Compound & System & Theory & Remark & Computed E_g (Γ point, unreacted cell without the molecule) [eV] & Computed cell bandgap at the Γ point with the molecule adjacent, prior to reaction [eV] & Computed E_g (Γ point, TS) [eV] & Computed supercell band gap at Γ in the product state [eV] \\
\hline
amorphous SiCN:H with a hydrogen content of 39 at.% (simulation cell Si36N22C28H54) & reaction Si-H + HCl → Si-Cl + H2 of one molecule with one Si-H bond, one representative 1.49 Å bond, attacked Si coordinated by 2 H and 2 C, leaving H by 1 Si & PBE0-D3(BJ) on r2SCAN+rVV10 geometries & the glass is a bond-switching model & 5.46 & 5.51 & 4.80 & 5.48 \\
OSG network (SiCOH) of composition Si27C18O45H54 with 1.5 silicon atoms per CH3 group & reaction Si-O + H2 → Si-H + H-O of one molecule with one Si-O bond, for one 1.63 Å Si–O bond selected for low transition-state energy, attacked Si coordinated by 3 O and 1 C, leaving O by 2 Si, Si–O–Si angle 134° & PBE0-D3(BJ) on r2SCAN+rVV10 geometries & the glass is a bond-switching model & 7.88 & 7.96 & 6.95 & 7.74 \\